First-principles data

| Crystal | Case | Theory | Remark | Vertical (Franck–Condon) transition level from charge state 0 to -1, above E_V of Si [eV] | E_rel (q: 0 → -1, after the vertical transition) [eV] | Vertical (Franck–Condon) transition level from charge state -1 to 0, above E_V of Si [eV] | E_rel (q: -1 → 0, after the vertical transition) [eV] | Configuration-coordinate difference ΔQ between the 0 and -1 charge states [amu^½ Å] |
|---|---|---|---|---|---|---|---|---|
| SiO2 on (001) silicon (model 2) | Si dangling bond (backed by three Si, a centre of the Pb family) near the interface, depth in Si = 1.1 Å, relative to interface 1 | HSE06 | one site in one model; this method failed its lab check | 1.23 | 0.24 | 0.65 | 0.34 | 2.6 |